Crystal; Space group; Theory; Remark; B/G; Longitudinal wave speed c_L [km/s]; Shear wave velocity [km/s]; Debye sound velocity v_D [km/s]; Debye characteristic temperature [K]; Theoretical minimum κ_L [W/m·K]
intermetallic YPdPt4Al2; I4/mmm, no. 139; r2SCAN; metallic, and in good metals electrons carry most of the heat; 2.38; 4.57; 2.37; 2.65; 315; 0.82
barium silver fluoride (BaAg6F12); R-3m, no. 166; r2SCAN; -; 3.97; 3.81; 1.66; 1.87; 228; 0.66